DFT results

compound	system	theory	remark	result
β-Si3N4(0001) with 6.0 NH2/nm² and 6.0 NH/nm²	band of the antisymmetric C-H stretch of CH3 bonded to N (the higher in wavenumber of 2 such; 3 modes per cell) at the reacting site after the step N-H* + SiMe2(NMe2)2 → N-SiMe(NMe2)2* + CH4, cell area 1.5 nm²	r2SCAN+rVV10	not checked against measurements; the product may have lower forms	infrared intensity I_⊥ (per cell, field perpendicular to the surface plane) 2.5 km/mol
Si(001)-(2×1) surface covered with adsorbed hydrogen	band of the bend of GeH bonded to Ge and two Si (4 modes per cell) at the reacting site after the step H* + H* → H2(g) (with one atom from each of two neighbouring top atoms that aren't dimerised (GeH-H and GeH-H); each site atom also has an outer H), cell area 2.4 nm²	PBEsol	not checked against measurements; the product may have lower forms; rough, from few k-points	infrared intensity per cell, sum of the two in-plane polarizations 1300 km/mol